{"formula": "PtCoGeSi", "sg": "Pm", "case": "+3% biaxial strain in the (100) plane", "xc": "PET-OMAD-S (machine-learned potential)", "ΔE vs. the undeformed cell [meV per atom]": 18.29, "average in-plane normal stress (+ tensile, − compressive) [GPa]": 6.922}
{"formula": "Pb2LaNbO6", "sg": "No. 25", "case": "-1% [001] uniaxial strain", "xc": "MACE-MPA-0 (machine-learned potential)", "ΔE vs. the undeformed cell [meV per atom]": 0.162, "uniaxial stress σ (positive in tension) [GPa]": -0.286}